compound  space group  case  functional  remark  γ$_{surf}$ [J/m2]
CuNiLaSi$_2$(100) surface  P4/nmm  8.2 Å film  GGA-PBEsol  -  1.63
AgRhMg$_6$(100) surface  I4/mmm  6.8 Å film  rev-vdW-DF2  doubtful: it includes the strain energy of another functional's geometry  0.94
Ra2CaWO6  Fm-3m  (110) surface, 9.0 Å film  PET-MAD-S 1.6 (machine-learned potential)  -  1.09
Ba2SrSb2  P-3m1  (11-20) surface, 8.6 Å film  SevenNet-0 (machine-learned potential)  -  0.32
TiMo3  Cmmm  (010) surface, 9.0 Å film  GGA-PBEsol  -  2.82
SnWV(101) surface  I4/mmm  12.5 Å film  PET-OMat-S (machine-learned potential)  -  1.90
HfSiC$_2$(010) surface  Pmc2$_1$  18.6 Å film  PET-OMat-S (machine-learned potential)  -  1.86
PtGe2  Pnnm  (110) surface, 12.7 Å film  WC  doubtful: it includes the strain energy of another functional's geometry  1.02
GaIn$_4$Te$_3$Se$_2$(11-20) surface  R-3m  6.3 Å film  GGA-PBEsol  doubtful: the cell's symmetry or starting geometry may have kept it from a lower structure  0.37
TaMoO4  Cmmm  (100) surface, 13.9 Å film  BEEF-vdW  doubtful: it includes the strain energy of another functional's geometry  0.83
CrNaCs$_2$F$_6$(110) surface  Fm-3m  12.2 Å film  HSE  -  0.35
WIr2Al  P4/mmm  (110) surface, 8.0 Å film  r²SCAN  -  3.07
Ga$_5$Ti$_2$(100) surface  P4/mbm  4.5 Å film  PET-OMat-S (machine-learned potential)  -  1.45
InGaS2Se  Cm  (010) surface, 7.6 Å film  r2SCAN+SOC  doubtful: it includes the strain energy of another functional's geometry  0.30
BiZnBaSb(100) surface  I4/mmm  4.5 Å film  HSE  doubtful: it includes the strain energy of another functional's geometry  0.42
InAgAuCa(110) surface  F-43m  7.3 Å film  LDA  doubtful: it includes the strain energy of another functional's geometry  0.86
Cd$_3$Mg$_2$S$_3$Se$_2$(100) surface  Imm2  8.3 Å film  MACE-MPA-0 (machine-learned potential)  -  0.37
MgAs$_2$O$_6$(11-20) surface  P-31m  4.8 Å film  GGA-PBEsol  -  1.23
GaCu$_2$Ti(110) surface  Fm-3m  8.4 Å film  GGA-PBEsol  -  1.84
europium dihydride(001) surface  Pnma  3.5 Å film  MACE-MPA-0+D3(BJ) (machine-learned potential)  -  0.90
Sn$_2$NiAuPd(11-20) surface  P3m1  6.6 Å film  PET-OMat-S (machine-learned potential)  -  0.72
AgAu$_2$RhMg$_4$(11-20) surface  R-3m  6.8 Å film  PET-MAD-S 1.6 (machine-learned potential)  -  1.11
ZnLi$_2$SiS$_4$(100) surface  I-4  5.5 Å film  PET-OMat-S (machine-learned potential)  -  0.47
Sc$_2$S$_2$Te(010) surface  Immm  5.1 Å film  MACE-MPA-0 (machine-learned potential)  -  0.25